Calculated properties

Crystal	Symmetry	Case	Method	Remark	Result
Al5 Cu2	R$\bar{3}$m	Sn atom occupying an Al lattice site (next to 12 Al), site fraction 1/35	LDA	-	N(E) within ~0.4 eV of E$_{F}$ 0.355 states/eV per atom
TiMnFeAl	F-43m	(110) surface, 4.1 Å film	r²SCAN	doubtful	N(E) within ~0.2 eV of E$_{F}$ 0.596 states/eV per atom; spin polarization near E$_{F}$ -52.66 %; maximum site-projected spin moment 3.081 μ_B
Hf$_{3}$AlC$_{2}$ MAX phase	P6$_{3}$/mmc	-	LDA	-	N(E) within ~0.4 eV of E$_{F}$ 0.261 states/eV per atom
hexagonal K$_{3}$Bi	P6$_{3}$/mmc	Te atom occupying a Bi lattice site, site fraction 1/6	SCAN	doubtful	net spin magnetization integrated over the cell 0.499 μ_B; maximum site-projected spin moment 0.028 μ_B
As1 Cs1 P1 Ru2	Cmcm	-	LAK	-	N(E) within ~0.4 eV of E$_{F}$ 0.468 states/eV per atom
Al1 Nb2 V3	R$\bar{3}$m	neutral Nb vacancy defect, 24-site supercell, all Δμ = 0 relative to the elemental phases	MACE-MPA-0 (machine-learned potential)	-	formation energy 3.97 eV
Pd2 Ti1	I4/mmm	As atom occupying a Pd lattice site, site fraction 1/18	r²SCAN	-	N(E) within ~0.4 eV of E$_{F}$ 0.508 states/eV per atom
Cs2 Ge1 Se1 Te1	P2$_{1}$/m	(010)-oriented surface, thickness t = 8.8 Å	GGA-PBEsol	-	E$_{vac}$ − E$_{CBM}$ 2.26 eV
In1 Mg14 Sn1	P4/mmm	neutral Mg vacancy defect (site 1 of 5), 32-atom simulation cell	WC	doubtful	N(E) within ~0.4 eV of E$_{F}$ 0.391 states/eV per atom
N4 Nb1 W2 Zr1	P$\bar{6}$m2	neutral W antisite on the Nb site, 32-atom simulation cell	r2SCAN-L	-	N(E) within ~0.4 eV of E$_{F}$ 0.323 states/eV per atom
Ti2PtAl3	P63/mmc	neutral Al-on-Pt antisite, 36-atom cell	BEEF-vdW	-	N(E) within ~0.4 eV of E$_{F}$ 0.867 states/eV per atom; spin polarization near E$_{F}$ -6.37 %; maximum site-projected spin moment 0.345 μ_B
dhcp FeH	-	(11$\bar{2}$0)-oriented surface, thickness t = 6.5 Å	GGA-PBEsol	-	work function 4.01 eV
Mo3 N6 Nb1 Zr2	P312	Sn atom occupying a Zr lattice site (site 1 of 2), site fraction 1/6	MS0	-	N(E) within ~0.4 eV of E$_{F}$ 0.360 states/eV per atom
Ca1 Cu2 P2	I4/mmm	neutral Cu vacancy defect, 25-site supercell, all Δμ = 0 relative to the elemental phases	LDA	doubtful: it includes the strain energy of another functional's geometry	formation energy 0.11 eV
Sr3SeTe2	P-3m1	-	HSE	-	calculated widest DOS gap near the Fermi level E$_{F}$ 2.507 eV; calculated energy gap between occupied and unoccupied states 2.507 eV
Au1 Pd6 Sn1	P$\bar{6}$m2	-	mBEEF	doubtful: it includes the strain energy of another functional's geometry	E$_{form}$ -0.30 eV/atom
Ge1 Pd5 Pt1 Si2	Amm2	(010)-oriented surface, thickness t = 16.7 Å	v2-sregTM	-	work function 4.70 eV
A15 V$_{3}$Pt	-	Bi atom occupying a vanadium lattice site, site fraction 1/24	r²SCAN	-	substitutional energy 2.36 eV
Ag1 Al3 Ni1	R3m	(11$\bar{2}$0)-oriented surface, thickness t = 5.7 Å	r²SCAN	-	N(E) within ~0.2 eV of E$_{F}$ 0.593 states/eV per atom
Cu2HgSiSe2Te2	Fmm2	(110) surface, 5.9 Å film	r²SCAN	-	E$_{vac}$ − E$_{CBM}$ 5.06 eV
Mn2 Ta1 Ti3	-	thin film exposing the (101) face, thickness ≈ 11 Å, indices referred to the ordered cell, Cu substituted for the outermost Mn	HSE	-	work function 3.90 eV
In1 Sc1 Y1 Zn1	F$\bar{4}$3m	-	GGA-PBEsol	-	N(E) within ~0.2 eV of E$_{F}$ 0.779 states/eV per atom; average band velocity magnitude at E$_{F}$ 2.878 10⁵ m/s; Voigt–Reuss–Hill shear modulus 35.12 GPa; isotropic Young's modulus in the Voigt–Reuss–Hill (VRH) scheme 90.60 GPa; elastic constant C$_{11}$ 93.42 GPa; elastic constant C$_{12}$ 61.08 GPa
Mg1 Mo2 Si2	P4/mbm	(100)-oriented surface, thickness t = 6.6 Å	HSE	-	N(E) within ~0.2 eV of E$_{F}$ 0.598 states/eV per atom
CePtSi	I41md	(100) surface, 8.1 Å film	r²SCAN	-	surface energy σ 1.56 J/m^2